| compound | system | method | remark | enthalpy of reaction at 298 K [eV] |
|---|---|---|---|---|
| the reaction 5/3 AlH3(N(CH3)3)(g) + WBr5(g) → W(s) + 5/3 AlBr3(g) + 5/3 N(CH3)3(g) + 5/2 H2(g) | - | ωB97M-V with measured sublimation enthalpies | this method missed its lab check | -5.12 |
| the reaction Ni(iPr-amd)2(g) + AlI3(g) → NiAl(s) + HiPr-amd(g) + CH3CHCH2(g) + 2/3 CH3CCH(g) + CH3CN(g) + HCN(g) + 5/3 H2(g) + 3/2 I2(g) | HiPr-amd: N,N'-diisopropylacetamidine, iPr-amd: N,N'-diisopropylacetamidinate | ωB97M(2) with measured sublimation enthalpies and rev-vdW-DF2's formation energy of the solid | the same calculation in ωB97M-V missed its lab check | 5.54 |
| reaction Ru(C6H6)(chd)(g) + 3/2 HCHO(g) → Ru(s) + C6H6(g) + 3 C2H2(g) + 3/2 CO(g) + 5/2 H2(g) | chd: 1,3-cyclohexadiene | ωB97M-V with measured sublimation enthalpies | this method missed its lab check | 5.11 |
| reaction Sc(Me-amd)3(g) + SiH2Cl2(g) → ScSi(s) + 3 CH3NC(CH3)NCH2(g) + 3/2 H2(g) + 2 HCl(g) | Me-amd: N,N'-dimethylacetamidinate | ωB97M(2) with measured sublimation enthalpies and rev-vdW-DF2's formation energy of the solid | the same calculation in ωB97M-V missed its lab check | 8.00 |
| the reaction Ni(CH2CHCH2)2(g) + 17 O3(g) → Ni(s) + 6 CO2(g) + 17 O2(g) + 5 H2O(g) | - | ωB97M(2) with measured sublimation enthalpies | the same calculation in ωB97M-V missed its lab check | -68.71 |
| reaction Ni(acac)2(g) + 3 SiH2I2(g) → NiSi(s) + 2 SiI3OC(CH3)(CHC(CH3)(O))(g) + 3 H2(g) | acac: acetylacetonate | ωB97M-V with measured sublimation enthalpies and rev-vdW-DF2's formation energy of the solid | this method missed its lab check | -2.77 |
| reaction Pt(acac)2(g) + 8 O2(g) → Pt(s) + 10 CO2(g) + 7 H2(g) | acac: acetylacetonate | CCSD(T) with measured sublimation enthalpies | - | -34.25 |
| reaction Ti(CH3)2Cp2(g) + 1/2 Si2Cl6(g) + 11/2 H2(g) → TiSi(s) + 6 C2H4(g) + 3 HCl(g) | - | CCSD(T) with measured sublimation enthalpies and rev-vdW-DF2's formation energy of the solid | - | 3.23 |
| reaction TiCpCl3(g) + 7/4 Si2H6(g) → TiSi2(s) + CpH(g) + 3/2 SiCl2(g) + 19/4 H2(g) | - | ωB97M-V with measured sublimation enthalpies and rev-vdW-DF2's formation energy of the solid | this method missed its lab check | 1.40 |
| the reaction 2 Ni(iPr-dad)2(g) + 5 Al(CH3)2Cl(g) → Ni2Al3(s) + 3/2 AlCl3(g) + 1/2 AlCl(g) + 17 C2H2(g) + 8 HCN(g) + 26 H2(g) | iPr-dad: 1,4-diisopropyl-1,4-diazabutadiene | ωB97M(2) with measured sublimation enthalpies and rev-vdW-DF2's formation energy of the solid | the same calculation in ωB97M-V missed its lab check | 53.94 |
| reaction Rh(CH2CHCH2)(CO)2(g) + 7/2 H2(g) → Rh(s) + 2 CO(g) + 3 CH4(g) | - | ωB97M(2) with measured sublimation enthalpies | the same calculation in ωB97M-V missed its lab check | -2.47 |
| net deposition reaction 5 Mo(CO)6(gas) + 3/2 Si2H6(gas) = Mo5Si3(solid) + 30 CO(gas) + 9/2 H2(gas) | - | ωB97M(2) with measured sublimation enthalpies and rev-vdW-DF2's formation energy of the solid | the same calculation in ωB97M-V missed its lab check | 11.30 |
| reaction Zn(C2H5)2(g) + 1/3 [CuI]3(g) → Cu(s) + Zn(C2H5)I(g) + 1/2 C2H4(g) + 1/2 C2H6(g) | - | CCSD(T) with measured sublimation enthalpies | - | -0.64 |
| reaction 1/2 [CoCl2]2(g) + 22/3 SiH2Cl2(g) → CoSi2(s) + 2/3 SiCl4(g) + 14/3 SiHCl3(g) + 5 H2(g) | - | ωB97M-V with measured sublimation enthalpies and rev-vdW-DF2's formation energy of the solid | this method missed its lab check | -3.78 |